Computed values

At the r2SCAN+rVV10 level, a top Hf atom (originally bonded to 5 O) carrying 4 hfac (the surface has 4 H on its O atoms) on uncovered amorphous HfO₂ surface (periodic surface cell, 1.19 nm² in area) (remark: a state may be metastable; crowded by its periodic images; one patch of a glass that a learned potential made) shows a net Bader charge on the Hf atom of 2.78 e, a sum of the Bader charges of the ligands of -3.05 e, a Δz(Hf), outward positive of 3.29 Å, a bond length from the Hf atom to its nearest bonded surface atom of 2.07 Å and a no. of Hf-surface bonds left of 2.